a-InGaZnO₄ containing one V_O (cooling rate = 270 K/ps), EF = E_CBM, μ = ½E(O₂)
functional: HSE06 (relaxed in HSE06)
remark: a learned potential made the glass; not checked against measurements; some of its traps are shallow in r2SCAN, and may ionise in a larger cell
standard deviation over sites of the formation energy (charge 0): 0.45 eV

nitrided SiO₂/Si(001), mean line of the regular Si atoms inside the amorphous SiO2 in a stack
functional: r2SCAN ΔSCF on HSE06 geometries
remark: one small model of the interface; the frozen core made Si's shifts 12% too large in test molecules; includes this model's interface dipole
core-level Si 2p binding-energy shift (relative to the mean line inside the Si): 4.15 eV

amorphous gallium zinc oxide (Ga:Zn = 1:1 in atomic ratio) with interstitial hydrogen, 162-atom supercell, sample 8
functional: HSE06
remark: a learned potential made the glass; the activation energy is too high, to judge by measurements
long-range migration barrier from the deepest site (charge +1): 1.19 eV

elementary step H₂* → 2H* on Ru(0001) with an I precoverage of 5.9 × 10¹⁴ atoms/cm², lateral cell area: 1.02 nm²
functional: r2SCAN+rVV10//rev-vdW-DF2
remark: the same calculation in rev-vdW-DF2 missed its lab check on clean surfaces' barriers
activation barrier from the adsorbed reactant: 0.08 eV
reverse activation barrier from the separately adsorbed products: 0.30 eV
energy of the transition state relative to the gas-phase reactant: -0.60 eV
energy of the transition state less that on the clean surface, both relative to the gas: 0.07 eV

planar fault with fault vector ≈ [0.34 -0.32 0.29] obtained by relaxing the 1/2[1 1̄ 1](1 2 1) APB in CsCl-type IrAl
functional: PBEsol + Landauer transport
remark: the same calculation in r2SCAN missed its lab check on pure metals' clean boundaries; it slid to another displacement vector as it relaxed
specific resistance: 4.97 fΩ m²
mean electron reflection probability: 62.0 %
Landauer conductance per area: 0.1247 ×10¹⁵ S/m²

a free-standing (111) film of 3 cation layers cut from polar orthorhombic (Pca21) Hf0.5Zr0.5O2, polar axis c, Hf and Zr in alternate planes, bare
functional: r2SCAN+rVV10
remark: not checked against measurements
mean bond length of O bound to 2 cations (at the polarization's negative face): 1.99 Å
mean Bader charge of O bound to 2 cations (at the polarization's negative face): -1.25 e
mean bond length of O bound to 3 cations (at the polarization's negative face): 2.15 Å
mean Bader charge of O bound to 3 cations (at the polarization's negative face): -1.34 e
mean bond length of O bound to 4 cations (at the polarization's negative face): 2.20 Å
mean Bader charge of O bound to 4 cations (at the polarization's negative face): -1.34 e

gaseous HfCp2Me2, name: bis(cyclopentadienyl)dimethylhafnium
functional: B2GP-PLYP-D3(BJ)//ωB97X-D3(BJ)
remark: not checked against measurements; more diffuse functions might bind the anion more; the ion is at best metastable
adiabatic electron affinity: -0.13 eV
anion vertical detachment energy: 0.13 eV

reaction Mo(CH2CHCH2)Cp(CO)2* → Mo(CH2CHCH2)Cp(CO)* + CO* on Mo(110)
functional: RPBE//rev-vdW-DF2
remark: this method puts whole depositions too far uphill
reaction energy (each species adsorbed separately): -0.27 eV